Calculations on TiCoB (Cmcm) with r2SCAN, at 300 K with vibrations yield a vibrationally corrected r²SCAN volume at 300 K of 10.73 Å³/atom.